* first intermediate in the aqueous oxidation of the Si-H bond of Si(SiH3)(OH)2-H (a cluster model of silicon) by peracetic acid, 3 further explicit waters, etchant at 1 mol/L, multistep oxidation; at this point: adduct: ωB97M-V/SMD//B3LYP-D4 Si(central)–H(leaving) Wiberg index 0.85, IAO charge on the central Si atom 1.23 e, IAO partial charge of the leaving hydrogen atom -0.22 e
* first transition state in the aqueous cleavage of the Si-H bond of Si(SiH3)(NH2)(OH)-H (a cluster model of silicon with nitrogen) by water, 3 further explicit waters, in pure water, associative path; at this point: Si-O forms and 2 H transfers: ωB97M-V/SMD//B3LYP-D4 Si(central)–H(leaving) Wiberg index 0.86, IAO charge on the central Si atom 1.15 e, IAO partial charge of the leaving hydrogen atom -0.20 e, WBI of the forming Si–O bond 0.27
* the first transition state in the aqueous cleavage of the Si-H bond of SiH(GeH3)2-H (a cluster model of SiGe) by F⁻, 3 further explicit waters, etchant at 1 mol/L, associative path; at this point: Si-F forms: ωB97M-V/SMD//B3LYP-D4 Si(central)–H(leaving) Wiberg index 0.93, IAO charge on the central Si atom 0.48 e, IAO partial charge of the leaving hydrogen atom -0.15 e, WBI of the forming Si–F bond 0.18
* the intermediate in the aqueous cleavage of the Si-H bond of Si(GeH3)(SiH3)2-H (a cluster model of SiGe) by OH⁻, 3 further explicit waters, etchant at 1 mol/L, associative path; at this point: adduct: ωB97M-V/SMD//B3LYP-D4 Si(central)–H(leaving) Wiberg index 0.91, IAO charge on the central Si atom 0.51 e, IAO partial charge of the leaving hydrogen atom -0.14 e, Wiberg bond order (WBO) of the new silicon–oxygen bond 0.51
* first intermediate in the aqueous oxidation of the Si-H bond of Si(GeH3)2(OH)-H (a cluster model of SiGe) by peracetic acid, 3 further explicit waters, etchant at 1 mol/L, multistep oxidation; at this point: adduct: ωB97M-V/SMD//B3LYP-D4 Si(central)–H(leaving) Wiberg index 0.89, IAO charge on the central Si atom 0.81 e, IAO partial charge of the leaving hydrogen atom -0.18 e
* the intermediate in the aqueous oxidation of the Si-H bond of SiH-H on an edge of a ten-atom cage cut from silicon and capped with H, as on a (100) face (a cluster model of silicon) by peracetic acid, 3 further explicit waters, etchant at 1 mol/L, multistep oxidation; at this point: adduct: ωB97M-V/SMD//B3LYP-D4 Si(central)–H(leaving) Wiberg index 0.91, IAO charge on the central Si atom 0.47 e, IAO partial charge of the leaving hydrogen atom -0.15 e, Wiberg bond order (WBO) of the new silicon–oxygen bond 0.29
* first transition state in the aqueous cleavage of the Si-H bond of Si(GeH3)(OH)2-H (a cluster model of SiGe) by HF2⁻, 3 further explicit waters, etchant at 1 mol/L, associative path; at this point: Si-F forms and 2 H transfers: ωB97M-V/SMD//B3LYP-D4 Si(central)–H(leaving) Wiberg index 0.87, IAO charge on the central Si atom 1.27 e, IAO partial charge of the leaving hydrogen atom -0.20 e, WBI of the forming Si–F bond 0.19
* second intermediate in the aqueous cleavage of the Si-H bond of SiF3-H by F⁻, 3 further explicit waters, etchant at 1 mol/L, associative path; at this point: adduct: ωB97M-V/SMD//B3LYP-D4 Si(central)–H(leaving) Wiberg index 0.78, IAO charge on the central Si atom 1.76 e, IAO partial charge of the leaving hydrogen atom -0.32 e, Wiberg bond order (WBO) of the new silicon–oxygen bond 0.34
* intermediate in the aqueous cleavage of the Si-H bond of Si(OSiH3)3-H (a cluster model of silicon's native oxide) by F⁻, 3 further explicit waters, etchant at 1 mol/L, associative path; at this point: adduct: ωB97M-V/SMD//B3LYP-D4 Si(central)–H(leaving) Wiberg index 0.81, IAO charge on the central Si atom 1.65 e, IAO partial charge of the leaving hydrogen atom -0.24 e, Wiberg bond order (WBO) of the new silicon–fluorine bond 0.43
* the first transition state in the aqueous cleavage of the Si-H bond of Si(OSiH3)3-H (a cluster model of silicon's native oxide) by OH⁻, 3 further explicit waters, etchant at 1 mol/L, associative path; at this point: Si-O forms and H transfer: ωB97M-V/SMD//B3LYP-D4 Si(central)–H(leaving) Wiberg index 0.84, IAO charge on the central Si atom 1.67 e, IAO partial charge of the leaving hydrogen atom -0.21 e, WBI of the forming Si–O bond 0.06
* second transition state in the aqueous oxidation of the Si-H bond of Si(GeH3)2(SiH3)-H (a cluster model of SiGe) by H2O2, 3 further explicit waters, etchant at 1 mol/L, multistep oxidation; at this point: H-O forms, Si-H breaks and O-O breaks: ωB97M-V/SMD//B3LYP-D4 Si(central)–H(leaving) Wiberg index 0.70, IAO charge on the central Si atom 0.41 e, IAO partial charge of the leaving hydrogen atom -0.10 e
* first transition state in the aqueous cleavage of the Si-H bond of Si(NH2)3-H (a cluster model of hydrogen-rich nitride or polysilazane) by OH⁻, 3 further explicit waters, etchant at 1 mol/L, associative path; at this point: Si-O forms and H transfer: ωB97M-V/SMD//B3LYP-D4 Si(central)–H(leaving) Wiberg index 0.83, IAO charge on the central Si atom 1.48 e, IAO partial charge of the leaving hydrogen atom -0.24 e, WBI of the forming Si–O bond 0.23
* intermediate in the aqueous cleavage of the Si-H bond of SiH2(GeH3)-H (a cluster model of SiGe) by HF2⁻, 3 further explicit waters, etchant at 1 mol/L, associative path; at this point: adduct: ωB97M-V/SMD//B3LYP-D4 Si(central)–H(leaving) Wiberg index 0.92, IAO charge on the central Si atom 0.67 e, IAO partial charge of the leaving hydrogen atom -0.18 e, Wiberg bond order (WBO) of the new silicon–fluorine bond 0.27
* first transition state in the aqueous oxidation of the Si-H bond of Si(GeH3)2(SiH3)-H (a cluster model of SiGe) by H2O2, 3 further explicit waters, etchant at 1 mol/L, multistep oxidation; at this point: Si-O forms and 2 H transfers: ωB97M-V/SMD//B3LYP-D4 Si(central)–H(leaving) Wiberg index 0.90, IAO charge on the central Si atom 0.37 e, IAO partial charge of the leaving hydrogen atom -0.15 e, WBI of the forming Si–O bond 0.32
* second transition state in the aqueous cleavage of the Si-H bond of SiH(SiH3)2-H (a cluster model of silicon) by water (helped by ethylenediamine), 3 further explicit waters, etchant at 1 mol/L, associative path; at this point: Si-H breaks and H transfer: ωB97M-V/SMD//B3LYP-D4 Si(central)–H(leaving) Wiberg index 0.23, IAO charge on the central Si atom 0.59 e, IAO partial charge of the leaving hydrogen atom -0.28 e
* the second transition state in the aqueous cleavage of the Si-H bond of Si(OH)F2-H by HF, 3 further explicit waters, etchant at 1 mol/L, associative path; at this point: Si-H breaks and 2 H transfers: ωB97M-V/SMD//B3LYP-D4 Si(central)–H(leaving) Wiberg index 0.33, IAO charge on the central Si atom 1.97 e, IAO partial charge of the leaving hydrogen atom -0.25 e
* the second transition state in the aqueous oxidation of the Si-H bond of Si(SiH3)(NH2)(OH)-H (a cluster model of silicon with nitrogen) by H2O2, 3 further explicit waters, etchant at 1 mol/L, multistep oxidation; at this point: 3 H transfers: ωB97M-V/SMD//B3LYP-D4 Si(central)–H(leaving) Wiberg index 0.84, IAO charge on the central Si atom 1.17 e, IAO partial charge of the leaving hydrogen atom -0.21 e
* intermediate in the aqueous oxidation of the Si-H bond of Si-H at a corner of a ten-atom cage cut from silicon and capped with H, as on a (111) face (a cluster model of silicon) by HO2⁻, 3 further explicit waters, etchant at 1 mol/L, multistep oxidation; at this point: adduct: ωB97M-V/SMD//B3LYP-D4 Si(central)–H(leaving) Wiberg index 0.89, IAO charge on the central Si atom 0.42 e, IAO partial charge of the leaving hydrogen atom -0.15 e, Wiberg bond order (WBO) of the new silicon–oxygen bond 0.40
* second transition state in the aqueous cleavage of the Si-H bond of Si(GeH3)(SiH3)2-H (a cluster model of SiGe) by HF, 3 further explicit waters, etchant at 1 mol/L, associative path; at this point: Si-H breaks and H transfer: ωB97M-V/SMD//B3LYP-D4 Si(central)–H(leaving) Wiberg index 0.35, IAO charge on the central Si atom 0.48 e, IAO partial charge of the leaving hydrogen atom -0.31 e
* first transition state in the aqueous cleavage of the Si-H bond of Si(SiH3)3-H (a cluster model of silicon) by HF2⁻, 3 further explicit waters, etchant at 1 mol/L, associative path; at this point: Si-F forms and 2 H transfers: ωB97M-V/SMD//B3LYP-D4 Si(central)–H(leaving) Wiberg index 0.92, IAO charge on the central Si atom 0.25 e, IAO partial charge of the leaving hydrogen atom -0.13 e, WBI of the forming Si–F bond 0.17
* first transition state in the aqueous oxidation of the Si-H bond of Si(SiH3)(CH3)(OH)-H (a cluster model of silicon with carbon) by H2O2, 3 further explicit waters, etchant at 1 mol/L, multistep oxidation; at this point: Si-O forms and 2 H transfers: ωB97M-V/SMD//B3LYP-D4 Si(central)–H(leaving) Wiberg index 0.88, IAO charge on the central Si atom 1.07 e, IAO partial charge of the leaving hydrogen atom -0.21 e, WBI of the forming Si–O bond 0.41
* second transition state in the aqueous cleavage of the Si-H bond of Si(OSiH3)(SiH3)(OH)-H (a cluster model of silicon with oxygen) by HF, 3 further explicit waters, etchant at 1 mol/L, associative path; at this point: Si-H breaks and 3 H transfers: ωB97M-V/SMD//B3LYP-D4 Si(central)–H(leaving) Wiberg index 0.42, IAO charge on the central Si atom 1.41 e, IAO partial charge of the leaving hydrogen atom -0.29 e
* first intermediate in the aqueous cleavage of the Si-H bond of Si(AsH2)(SiH3)(OH)-H (a cluster model of silicon with arsenic) by OH⁻, 3 further explicit waters, etchant at 1 mol/L, associative path; at this point: adduct: ωB97M-V/SMD//B3LYP-D4 Si(central)–H(leaving) Wiberg index 0.86, IAO charge on the central Si atom 1.03 e, IAO partial charge of the leaving hydrogen atom -0.20 e
* intermediate in the aqueous cleavage of the Si-H bond of Si(OH)-H on an edge of a ten-atom cage cut from silicon and capped with H, as on a (100) face (a cluster model of silicon) by water, 3 further explicit waters, in pure water, associative path; at this point: adduct: ωB97M-V/SMD//B3LYP-D4 Si(central)–H(leaving) Wiberg index 0.85, IAO charge on the central Si atom 0.96 e, IAO partial charge of the leaving hydrogen atom -0.20 e
* intermediate in the aqueous cleavage of the Si-H bond of Si(GeH3)2(SiH3)-H (a cluster model of SiGe) by HF2⁻, 3 further explicit waters, etchant at 1 mol/L, associative path; at this point: adduct: ωB97M-V/SMD//B3LYP-D4 Si(central)–H(leaving) Wiberg index 0.91, IAO charge on the central Si atom 0.46 e, IAO partial charge of the leaving hydrogen atom -0.15 e, Wiberg bond order (WBO) of the new silicon–fluorine bond 0.30
* second transition state in the aqueous oxidation of the Si-H bond of SiH(SiH3)2-H (a cluster model of silicon) by H2O2, 3 further explicit waters, etchant at 1 mol/L, multistep oxidation; at this point: H-O forms, Si-H breaks and O-O breaks: ωB97M-V/SMD//B3LYP-D4 Si(central)–H(leaving) Wiberg index 0.70, IAO charge on the central Si atom 0.49 e, IAO partial charge of the leaving hydrogen atom -0.13 e
* transition state in the aqueous oxidation of the Si-H bond of Si(AsH2)(SiH3)(OH)-H (a cluster model of silicon with arsenic) by peracetic acid, 3 further explicit waters, etchant at 1 mol/L, one-step oxidation; at this point: Si-O forms, H-O forms, Si-H breaks, O-O breaks and H transfer: ωB97M-V/SMD//B3LYP-D4 Si(central)–H(leaving) Wiberg index 0.65, IAO charge on the central Si atom 0.95 e, IAO partial charge of the leaving hydrogen atom -0.12 e, WBI of the forming Si–O bond 0.44
* first transition state in the aqueous oxidation of the Si-H bond of Si(GeH3)F2-H (a cluster model of SiGe) by H2O2, 3 further explicit waters, etchant at 1 mol/L, multistep oxidation; at this point: Si-O forms and H transfer: ωB97M-V/SMD//B3LYP-D4 Si(central)–H(leaving) Wiberg index 0.84, IAO charge on the central Si atom 1.34 e, IAO partial charge of the leaving hydrogen atom -0.21 e, WBI of the forming Si–O bond 0.39
* first transition state in the aqueous cleavage of the Si-H bond of Si(SiH3)3-H (a cluster model of silicon) by water (helped by ethylenediamine), 3 further explicit waters, etchant at 1 mol/L, associative path; at this point: Si-O forms: ωB97M-V/SMD//B3LYP-D4 Si(central)–H(leaving) Wiberg index 0.93, IAO charge on the central Si atom 0.18 e, IAO partial charge of the leaving hydrogen atom -0.13 e, WBI of the forming Si–O bond 0.17
* second transition state in the aqueous oxidation of the Si-H bond of Si(NH2)3-H (a cluster model of hydrogen-rich nitride or polysilazane) by H2O2, 3 further explicit waters, etchant at 1 mol/L, multistep oxidation; at this point: H transfer: ωB97M-V/SMD//B3LYP-D4 Si(central)–H(leaving) Wiberg index 0.82, IAO charge on the central Si atom 1.50 e, IAO partial charge of the leaving hydrogen atom -0.24 e
* second transition state in the aqueous oxidation of the Si-H bond of SiH(SiH3)2-H (a cluster model of silicon) by HO2⁻, 3 further explicit waters, etchant at 1 mol/L, multistep oxidation; at this point: H-O forms, Si-H breaks, O-O breaks and H transfer: ωB97M-V/SMD//B3LYP-D4 (remark: probably too high, as this functional overestimates saddles with a long O-O bond) Si(central)–H(leaving) Wiberg index 0.50, IAO charge on the central Si atom 0.51 e, IAO partial charge of the leaving hydrogen atom -0.17 e
* first intermediate in the aqueous oxidation of the Si-H bond of Si(OH)3-H by peracetic acid, 3 further explicit waters, etchant at 1 mol/L, multistep oxidation; at this point: adduct: ωB97M-V/SMD//B3LYP-D4 Si(central)–H(leaving) Wiberg index 0.82, IAO charge on the central Si atom 1.63 e, IAO partial charge of the leaving hydrogen atom -0.25 e